{"formula": "the reaction Al(N(CH3)2)3Cl* → Al(N(CH3)2)3* + Cl* on Al-terminated D023-ZrAl3(110)", "xc": "rev-vdW-DF2", "remark": "this method missed its lab check", "forward activation barrier from the adsorbed reactant [eV]": 0.72}
{"formula": "wurtzite aluminum nitride", "sg": "P6₃mc, no. 186", "case": "N vacancy paired with Y on the Al site, charge -1, spin 1, about Cs symmetry, nucleus: N with 4 Al at 1.87 to 1.94 Å, 3.56 Å from the atom with the most spin, mean of 2 alike", "xc": "r2SCAN on HSE06 geometries", "remark": "the ground state is unsure", "¹⁴N NQCC [MHz]": -0.20, "spin-up minus spin-down electron count in the atom's Voronoi cell [electrons]": 0.066}
{"formula": "monoclinic ZrO2", "sg": "P21/c", "case": "C on O's site next to Cl on O's site, charge +3, on the O site with 3 Zr at 2.05 to 2.16 Å", "xc": "r²SCAN", "remark": "such values missed their lab check", "initial-state O 1s BE shift vs. pristine bulk (one atom at 2.4 Å from the defect center, lower-valued of 2 distinct environments there) [eV]": 0.67, "initial-state O 1s core-level binding energy shift relative to the pristine crystal for an atom 2.4 Å from the defect center (higher value of 2 inequivalent site types at that distance) [eV]": 2.09, "ΔEB(O 1s) w.r.t. perfect bulk (initial-state approx., 1 atom, 2.6 Å from defect center) [eV]": 0.68, "initial-state O 1s core-level binding energy shift relative to pristine bulk for an atom 2.9 Å from the defect center (3rd highest value among 3 inequivalent site types at that distance) [eV]": 0.53, "initial-state ΔEB(O 1s) w.r.t. perfect crystal (one atom at r = 2.9 Å from defect center, 2nd highest value of 3 site types at this r) [eV]": 0.63, "O 1s binding energy shift from the defect-free crystal in the initial-state approximation, for one atom 2.9 Å from the defect centre (highest value of 3 site types at this distance) [eV]": 1.96}
{"formula": "reaction between SiF₃(OSiF₃) and H₃PO₄ in aqueous solution giving SiF₃(OP(O)(OH)₂) and SiF₃(OH)", "case": "undissociated solutes at 1 mol L⁻¹ in pure water, no explicit solvent molecules", "xc": "ωB97M-V/C-PCM//B3LYP-D4", "remark": "checked against only a few measurements", "change in Gibbs energy on reaction at 25 °C [kJ mol⁻¹]": 10.7}
{"formula": "Ir(111) (clean surface)", "case": "ordered monolayer of the carboxylic acid C12H25NO2 (R-COOH → RCOO* + ½ H2, R = 11-aminoundecyl), packing density 3.93 molecules/nm², 1 per supercell", "xc": "r2SCAN+rVV10 on rev-vdW-DF2 geometries", "remark": "not checked against measurements; a thicker slab probably binds a little more strongly", "grafting energy per molecule from the vapour onto the ungrafted surface (favourable when negative) [eV]": -1.86}
{"formula": "wurtzite GaN", "sg": "P63mc", "case": "Li on Ga's site next to Mg on Ga's site, charge -1, spin 1, about Cs symmetry, nucleus: Ga with 4 N at 1.90 to 1.96 Å, 3.93 Å from the atom with the most spin, mean of 2 alike", "xc": "HSE06", "remark": "the isotropic part lacks core polarization", "gallium-69 contact hyperfine constant [MHz]": -48.6, "⁶⁹Ga anisotropic hyperfine parameter b (A∥ = a + 2b) [MHz]": 0.67}
{"formula": "the reaction Co(PF3)* → Co* + PF3* on Co/Si-terminated CoSi2(110)", "xc": "optB88-vdW//rev-vdW-DF2", "remark": "this method puts whole depositions too far uphill", "energy change of the surface reaction, each species adsorbed on its own [eV]": -0.24}
{"formula": "non-crystalline Ga-Zn oxide of metal composition Ga:Zn = 1:1", "case": "O atom (bonded to 3 Ga and 1 Zn; to 2 Ga and 1 Zn without the defect; 3.81 Å from the defect) at interstitial H (charge -1; as a hydroxyl; nearest metals Zn at 2.2 Å, Zn at 2.3 Å, Ga at 2.4 Å, Ga at 2.5 Å and Zn at 2.6 Å)", "xc": "r²SCAN", "remark": "such values missed their lab check; a learned potential made the glass; metals trap two of the electrons; includes a lasting rearrangement of the glass", "oxygen-17 quadrupolar coupling C_Q [MHz]": 3.83, "quadrupolar asymmetry parameter ηQ": 0.29}
{"formula": "CrF₃(01-12), fivefold site", "case": "reaction Cr(acac)3* → Cr vacancy + Cr(acac)3(g) at a top Cr atom (originally bonded to 5 F), in-plane supercell area: 1.27 nm2", "xc": "RPBE//r2SCAN+rVV10", "remark": "not checked against measurements; a state may be metastable; crowded by its periodic images; includes a rearrangement of the surface; its electronic state is in doubt", "desorption energy (E_des) of the etch product [eV]": -0.25}
{"formula": "HfO2", "sg": "Pca21", "case": "Ti on Hf's site next to a vacancy of O, charge -1, spin 1/2, on the O site with 4 Hf at a mean 2.18 Å, about C1 symmetry, nucleus: Ti with 6 O at 1.99 to 2.56 Å, part of the defect and with the most spin", "xc": "HSE06", "remark": "not checked against measurements; the electron may be partly the host's own", "nuclear quadrupole coupling constant CQ of ⁴⁷Ti [MHz]": 40.7, "electric field gradient asymmetry parameter": 0.47}
{"formula": "β-Ga₂O₃ (010) surface without adsorbates", "case": "C atom (bonded to 3 H and Si; one of 3 alike) of intact adsorbed SiMe3(NMe2), adsorption density 0.73 nm⁻²", "xc": "PBEsol ΔSCF on r2SCAN+rVV10 geometries", "remark": "not checked against measurements; the surface is metastable, as it has a lower form", "shift in carbon 1s binding energy from its value for C bonded to 3 H and one Si in N,N-dimethyltrimethylsilylamine vapour [eV]": 0.36}
{"formula": "trinickel aluminide", "sg": "Pm-3m, no. 221", "case": "Br at an interstitial site, lowest-energy site, Br coordinated by 6 Ni, host Ni displaced off-lattice, Br referenced to HBr with H₂ as by-product", "xc": "RPBE on rescaled r2SCAN geometries", "remark": "not checked against measurements; run without spin, though r2SCAN would give the crystal moments; the small cell strains the interstitial, raising its energy", "solution energy E_sol excluding zero-point energy [eV]": 6.01, "solution energy including r2SCAN zero-point energy [eV]": 6.03}
{"formula": "ZrO₂ with the monoclinic P21/c structure and dual cation substitution by Mg (6.25%) and Nb (12.5%)", "case": "fully relaxed Zr₂₆Nb₄Mg₂O₆₄ supercell, one special quasi-random structure", "xc": "r2SCAN+rVV10", "density [g/cm³]": 5.751, "effective polar phonon frequency ω_eff [cm-1]": 342}
{"formula": "α-Al2O3", "sg": "R-3c", "case": "La on Al's site next to Y on Al's site, charge +1, spin 1/2, about C1 symmetry, nucleus: O with 4 Al at 1.82 to 1.98 Å, 2.76 Å from the atom with the most spin", "xc": "r2SCAN on HSE06 geometries", "remark": "in a test radical the isotropic part was over 25% off the all-electron value", "isotropic ¹⁷O HFCC [MHz]": -4.19, "axial component of the ¹⁷O hyperfine tensor, (A∥ − A_iso)/2 [MHz]": -4.19}
{"formula": "the gas-phase dissociative electron attachment e⁻ + TiCl3(dmae) → TiCl2(dmae) + Cl⁻", "case": "dmae: 2-dimethylaminoethoxo", "xc": "ωB97M-V//ωB97X-D3(BJ)", "remark": "not checked against measurements", "Eth (thermochemical, 0 K) [eV]": -0.30}
{"formula": "hydroxylated anatase TiO2(001), with 4.7 terminal OH per nm²", "case": "reaction O-H* + TiBr4 → O-TiBr3* + HBr (first ligand exchange), 1.28 nm² cell", "xc": "transition-state theory on ωB97M-V//r2SCAN+rVV10", "remark": "r2SCAN+rVV10 missed its lab check on barriers; a lower path may exist; other bonds change too", "log10 k (s⁻¹) for barrier crossing from the adsorbed state, 100 °C": 1.2, "log10 k (s⁻¹) for barrier crossing from the adsorbed state, 200 °C": 3.6, "log10 k (s⁻¹) for barrier crossing from the adsorbed state, 300 °C": 5.3, "log10 k (s⁻¹) for barrier crossing from the adsorbed state, 400 °C": 6.4}